formula	space group	system	method	result
NiAgPd$_{2}$In$_{2}$	No. 156	-	r²SCAN	crystallographic density D$_{x}$ 10.40 g/cm³; avg. NN distance r$_{NN}$ 2.691 Å; lattice constant a 4.492 Å; unit cell dimension c 5.567 Å; ⟨d⟩ from the Pd site to its 14 NNs 2.949 Å
W3Co2Al3	P-62m	+1.2% biaxial strain in the (11-20) plane	r²SCAN	lattice constant a 6.997 Å; unit cell dimension c 2.752 Å; crystallographic density D$_{x}$ 10.82 g/cm³; avg. NN distance r$_{NN}$ 2.578 Å; shortest center-to-vertex distance in the Co coordination polyhedron 2.541 Å; longest Co–neighbour distance in the first coordination sphere 2.752 Å
PF$_{3}$	No. 186	at a pressure of 4 GPa	rev-vdW-DF2	calculated VBM–CBM gap 5.72 eV
Ni$_{4}$Ru$_{5}$Cu	No. 123	-	HSE	calculated VBM–CBM gap 0.00 eV
InSbTe3	Cmc21	-	r2SCAN+D3(BJ)	mean atomic volume 32.6 Å³ per atom
Ga$_{4}$AlAsN$_{6}$	No. 146	-	DD-RSH-CAM	calculated VBM–CBM gap 1.77 eV
MgMnSe$_{2}$	No. 115	-	mTASK	calculated VBM–CBM gap 3.37 eV
ordered Ba$_{0.25}$Ca$_{0.75}$GeO$_{3}$	No. 6	-3.6% equibiaxial strain in (100)	GGA-PBEsol	calculated VBM–CBM gap 1.77 eV